Computed values

When Ag6AuZn2 (C2/m) is calculated with r²SCAN, the main component Vzz of the EFG tensor at Au is -7.88 ×10²¹ V/m², the asymmetry parameter of the electric field gradient at Au is 0.24, the magnitude of e²qQ/h at the Au site is 104 MHz and the highest nuclear quadrupole resonance frequency of gold is 52.6 MHz. We ran r²SCAN on monoclinic IrRb₃Cs₂O₆ (C2/m) and found that its main component Vzz of the EFG tensor at Ir is -16.0 ×10²¹ V/m² and its asymmetry parameter of the electric field gradient at Ir is 0.22. When orthorhombic AuPtBa₂ (Amm2) is calculated with r²SCAN, the main component Vzz of the EFG tensor at Pt is 11.6 ×10²¹ V/m², the asymmetry parameter of the electric field gradient at Pt is 0.36, the main component Vzz of the EFG tensor at Au is 16.1 ×10²¹ V/m², the asymmetry parameter of the electric field gradient at Au is 0.24, the magnitude of e²qQ/h at the Au site is 213 MHz and the highest nuclear quadrupole resonance frequency of gold is 108 MHz. When monoclinic CuPtSr₃ (P2₁/m) is calculated with r²SCAN, the main component Vzz of the EFG tensor at Pt is -14.2 ×10²¹ V/m² and the asymmetry parameter of the electric field gradient at Pt is 0.71. We ran r²SCAN on trigonal Zn₁₀CuPt₆ (P3̄1m) and found that its main component Vzz of the EFG tensor at Pt is -12.9 ×10²¹ V/m² and its asymmetry parameter of the electric field gradient at Pt is 0.07. When LaAuZn (P63/mmc) is calculated with r²SCAN, the main component Vzz of the EFG tensor at Au is 40.3 ×10²¹ V/m² and the asymmetry parameter of the electric field gradient at Au is 0.00. We ran r²SCAN+rVV10 on RbTlHg2Cl8 (P-1) and found that its main component Vzz of the EFG tensor at Hg is -46.3 ×10²¹ V/m², its asymmetry parameter of the electric field gradient at Hg is 0.37, its magnitude of e²qQ/h at the Hg site is 434 MHz and its highest nuclear quadrupole resonance frequency of mercury is 222 MHz. We ran r²SCAN on La2Ir3AuSi4 (P-4m2) and found that its main component Vzz of the EFG tensor at Au is 8.53 ×10²¹ V/m² and its asymmetry parameter of the electric field gradient at Au is 0.00. When tetragonal BiAuMg₂ (P4/mmm) is calculated with r²SCAN, the main component Vzz of the EFG tensor at Au is 11.3 ×10²¹ V/m² and the asymmetry parameter of the electric field gradient at Au is 0.00. When cubic Au₄CaSr₃ (Im3̄m) is calculated with r²SCAN, the main component Vzz of the EFG tensor at Au is -6.86 ×10²¹ V/m². We ran r²SCAN on monoclinic OsGdLi₄O₆ (C2) and found that its main component Vzz of the EFG tensor at Os is -2.76 ×10²¹ V/m² and its asymmetry parameter of the electric field gradient at Os is 0.88. We ran r²SCAN on Ca2AuGa7 (P4mm) and found that its main component Vzz of the EFG tensor at Au is -20.1 ×10²¹ V/m², its asymmetry parameter of the electric field gradient at Au is 0.00, its magnitude of e²qQ/h at the Au site is 265 MHz and its highest nuclear quadrupole resonance frequency of gold is 133 MHz. When trigonal IrSnFeO₆ (P3̄1c) is calculated with r²SCAN+U, the main component Vzz of the EFG tensor at Ir is 9.79 ×10²¹ V/m² and the asymmetry parameter of the electric field gradient at Ir is 0.00. We ran r²SCAN+rVV10 on SrYAuTe3 (Pnma) and found that its main component Vzz of the EFG tensor at Au is 4.45 ×10²¹ V/m², its asymmetry parameter of the electric field gradient at Au is 0.30, its magnitude of e²qQ/h at the Au site is 58.9 MHz and its highest nuclear quadrupole resonance frequency of gold is 29.9 MHz. We ran r²SCAN on tetragonal Sn₄IrRh₃Ba₂ (P4̄m2) and found that its main component Vzz of the EFG tensor at Ir is 6.30 ×10²¹ V/m² and its asymmetry parameter of the electric field gradient at Ir is 0.00. We ran r²SCAN on tetragonal PtRh₃Ca₂Ge₄ (P4̄m2) and found that its main component Vzz of the EFG tensor at Pt is 9.31 ×10²¹ V/m² and its asymmetry parameter of the electric field gradient at Pt is 0.00. When tetragonal Ga₄Pt₃RhBa₂ (P4̄m2) is calculated with r²SCAN, the main component Vzz of the EFG tensor at Rh is 2.69 ×10²¹ V/m². When orthorhombic Ir₂TiZrLa₂ (Ibam) is calculated with r²SCAN, the main component Vzz of the EFG tensor at Ir is 11.6 ×10²¹ V/m², the asymmetry parameter of the electric field gradient at Ir is 0.69, the magnitude of e²qQ/h at the Ir site is 229 MHz and the highest nuclear quadrupole resonance frequency of iridium is 123 MHz. When tetragonal Al₄Pt₄Pd₅ (I4/m) is calculated with r²SCAN, the main component Vzz of the EFG tensor at Pt is 3.49 ×10²¹ V/m² and the asymmetry parameter of the electric field gradient at Pt is 0.40. When orthorhombic PtPdMg₂ (Cmmm) is calculated with r²SCAN, the main component Vzz of the EFG tensor at Pt is 14.2 ×10²¹ V/m² and the asymmetry parameter of the electric field gradient at Pt is 0.43. When triclinic HgAg₂F₆ (P1̄) is calculated with r²SCAN+rVV10, the main component Vzz of the EFG tensor at Hg is -27.3 ×10²¹ V/m², the asymmetry parameter of the electric field gradient at Hg is 0.72, the magnitude of e²qQ/h at the Hg site is 255 MHz and the highest nuclear quadrupole resonance frequency of mercury is 138 MHz. We ran r²SCAN on rhombohedral Os₃NiSc₂ (R3̄m) and found that its main component Vzz of the EFG tensor at Os is -18.7 ×10²¹ V/m², its asymmetry parameter of the electric field gradient at Os is 0.79, its magnitude of e²qQ/h at the Os site is 390 MHz and its highest nuclear quadrupole resonance frequency of osmium is 214 MHz. We ran r²SCAN on monoclinic BiAuK₄ (C2/c) and found that its main component Vzz of the EFG tensor at Au is -23.4 ×10²¹ V/m², its asymmetry parameter of the electric field gradient at Au is 0.11, its magnitude of e²qQ/h at the Au site is 310 MHz and its highest nuclear quadrupole resonance frequency of gold is 155 MHz. When tetragonal AuFe₄Ti₅ (P4/mmm) is calculated with r²SCAN, the main component Vzz of the EFG tensor at Au is -13.9 ×10²¹ V/m², the asymmetry parameter of the electric field gradient at Au is 0.00, the magnitude of e²qQ/h at the Au site is 184 MHz and the highest nuclear quadrupole resonance frequency of gold is 92.0 MHz. When orthorhombic Zn₃PtSr₂ (Fmmm) is calculated with r²SCAN, the main component Vzz of the EFG tensor at Pt is 20.7 ×10²¹ V/m² and the asymmetry parameter of the electric field gradient at Pt is 0.16. We ran r²SCAN on orthorhombic Pt₆Co₂Fe (Fmmm) and found that its main component Vzz of the EFG tensor at Fe is -1.00 ×10²¹ V/m². We ran r²SCAN+rVV10 on Tl3BiSb2Te6 (C2/m) and found that its main component Vzz of the EFG tensor at Bi is -1.48 ×10²¹ V/m², its asymmetry parameter of the electric field gradient at Bi is 0.16, its magnitude of e²qQ/h at the Bi site is 15.1 MHz, its highest nuclear quadrupole resonance frequency of bismuth is 2.51 MHz, its main component Vzz of the EFG tensor at Sb is -0.71 ×10²¹ V/m² and its asymmetry parameter of the electric field gradient at Sb is 0.09. When rhombohedral SnPtRu₂Sc₄ (R3̄m) is calculated with r²SCAN, the main component Vzz of the EFG tensor at Pt is 3.43 ×10²¹ V/m² and the asymmetry parameter of the electric field gradient at Pt is 0.00. We ran r²SCAN on WPd2Au (P4/mmm) and found that its main component Vzz of the EFG tensor at Au is 12.2 ×10²¹ V/m², its asymmetry parameter of the electric field gradient at Au is 0.00, its magnitude of e²qQ/h at the Au site is 161 MHz and its highest nuclear quadrupole resonance frequency of gold is 80.6 MHz. When tetragonal PtMoTi₂ (P4/mmm) is calculated with r²SCAN, the main component Vzz of the EFG tensor at Pt is 30.6 ×10²¹ V/m² and the asymmetry parameter of the electric field gradient at Pt is 0.00. We ran r²SCAN on monoclinic GaPtLa₄ (P2₁/m) and found that its main component Vzz of the EFG tensor at Pt is 30.9 ×10²¹ V/m² and its asymmetry parameter of the electric field gradient at Pt is 0.68. We ran r²SCAN on CaLaPt2Si2 (P-3m1) and found that its main component Vzz of the EFG tensor at Pt is 23.5 ×10²¹ V/m² and its asymmetry parameter of the electric field gradient at Pt is 0.00.